First-principles data

1. orthorhombic silver tin titanium sulfide Ag2SnTiS4 in No. 31, Li_Sn defect, 1/4 substitution: HSE calculated highest occupied to lowest unoccupied eigenvalue gap 0.000 eV
2. trigonal BaSbAsO6 (11-20) surface in No. 149, 5.1-Å-thick slab: r2SCAN+rVV10 (remark: doubtful: it includes the strain energy of another functional's geometry) surface energy per unit area 0.96 J/m2
3. La3Pt3InGa2 in Amm2: MACE-MPA-0 (machine-learned potential) shear modulus (VRH average) 35.48 GPa, Hill Young's modulus EH 93.93 GPa, maximum zone-centre vibrational frequency of the computational cell 154.6 cm^-1, VRH Poisson's ratio 0.324, longitudinal sound velocity vl (polycrystalline) 3.660 km s⁻¹, speed of sound (shear waves, polycrystal) 1.869 km s⁻¹
4. BaAg2GaGe, (100) film, about 9 Å thick (on the ordered crystal's own axes), with Au for the outermost Ag: AM05 work function Φ 3.17 eV
5. SnSiGe2 in C222, neutral Sn-on-Ge antisite (site 1 of 2), 24-atom cell, from the pure elements: SCAN+rVV10 (remark: doubtful: it includes the strain energy of another functional's geometry) E_f 0.28 eV
6. TaIrSi in Pnma, Bi substituting for Ir, 1 in 8: optB86b-vdW (remark: doubtful: it includes the strain energy of another functional's geometry) ΔE_sub 6.71 eV
7. orthorhombic titanium selenide Ti3Se in No. 63: HSE (remark: doubtful: it includes the strain energy of another functional's geometry) ΔEf -0.72 eV/atom
8. orthorhombic intermetallic PdCu2Ag6 in No. 71: MACE-MPA-0 (machine-learned potential) speed of sound (shear waves, polycrystal) 1.772 km s⁻¹, Debye characteristic temperature from elastic data 233.6 K